First-principles data

| Formula | Space group | Case | Theory | 50% quantile of the κ$_L$-weighted phonon frequency distribution for a 100 nm grain size [1/cm] | 90% quantile of the κ$_L$-weighted phonon frequency distribution for a 100 nm grain size [1/cm] |
|---|---|---|---|---|---|
| Zn$_2$Mn(PO$_4$)$_2$ | P2$_1$/c | absolute temperature 600 K | r²SCAN+U | 53 | 236 |
| VO(SeO$_3$) | P2$_1$/c | absolute temperature 600 K | r²SCAN+U | 83 | 911 |
| HfSeS | P3m1 | at 300 K | r²SCAN+rVV10 | 72 | 118 |
| Ho$_2$HgO$_4$ | C2/m | absolute temperature 600 K | DFT (r2SCAN) | 55 | 188 |
| RbCr$_5$Se$_8$ | C2/m | absolute temperature 300 K | DFT (r2SCAN) | 79 | 155 |
| Mg$_2$FeO$_4$ | Cmmm | absolute temperature 600 K | r²SCAN+U | 198 | 461 |
| Tl$_2$Zr$_3$OF$_{12}$ | R$\bar{3}$m | absolute temperature 300 K | DFT (r2SCAN) | 89 | 364 |
| SrCaAg$_2$P$_2$ | P$\bar{3}$m1 | absolute temperature 300 K | DFT (r2SCAN) | 69 | 151 |
| Ba$_2$GeTe$_2$S$_2$ | P2$_1$/m | absolute temperature 600 K | r²SCAN+rVV10 | 32 | 79 |
| Tb7CoI12 | R-3 | at 300 K | r²SCAN+rVV10 | 22 | 81 |
| Cu$_2$ZnGeSe$_2$S$_2$ | Fmm2 | absolute temperature 300 K | DFT (r2SCAN) | 51 | 108 |
| SnSe$_2$ | R$\bar{3}$m | absolute temperature 600 K | r²SCAN+rVV10 | 63 | 131 |
| ZnBe3Se4 | P-43m | at 300 K | DFT (r2SCAN) | 95 | 177 |
| MgGa$_2$Te$_4$ | I$\bar{4}$2m | absolute temperature 300 K | r²SCAN+rVV10 | 46 | 83 |
| NiSnO3 | R3c | at 300 K | r²SCAN+U | 104 | 241 |
| Cu2MgSiSe2S2 | C2 | at 300 K | DFT (r2SCAN) | 45 | 107 |
| orthorhombic SrTcO$_3$ | - | absolute temperature 300 K | DFT (r2SCAN) | 125 | 572 |
| GeSi$_2$Se$_6$ | C2/c | absolute temperature 600 K | r²SCAN+rVV10 | 35 | 128 |
| Ca2LaNbO6 | Pc | at 300 K | DFT (r2SCAN) | 53 | 309 |
| BaSc$_2$(P$_2$O$_7$)$_2$ | P$\bar{1}$ | absolute temperature 300 K | DFT (r2SCAN) | 95 | 329 |
| Y$_2$Te$_3$ | Fddd | absolute temperature 300 K | r²SCAN+rVV10 | 40 | 115 |
| Ba$_4$Ta$_2$WO$_{12}$ | R3m | absolute temperature 600 K | DFT (r2SCAN) | 61 | 329 |
| MgVSi$_2$O$_6$ | C2/c | absolute temperature 300 K | r²SCAN+U | 123 | 310 |
| Gd2S3 | Pnma | at 600 K | DFT (r2SCAN) | 57 | 133 |
| ScPS$_4$ | P$\bar{1}$ | absolute temperature 300 K | r²SCAN+rVV10 | 53 | 153 |
| Tl$_2$ZrS$_3$ | P2$_1$/m | absolute temperature 300 K | r²SCAN+rVV10 | 41 | 203 |
| BiIn$_2$TaO$_8$ | Cmmm | absolute temperature 300 K | DFT (r2SCAN) | 94 | 230 |
| BaSnS$_3$ | Pnma | absolute temperature 300 K | r²SCAN+rVV10 | 53 | 120 |
| ZnSn2F6 | P21/c | at 300 K | DFT (r2SCAN) | 30 | 171 |
| Tl$_2$Pt$_2$O$_7$ | Fd$\bar{3}$m | absolute temperature 300 K | DFT (r2SCAN) | 78 | 296 |
| GaRhSe$_3$ | Pnma | absolute temperature 300 K | r²SCAN+rVV10 | 63 | 107 |
| Sr4P2Te | Fd-3m | at 300 K | r²SCAN+rVV10 | 41 | 107 |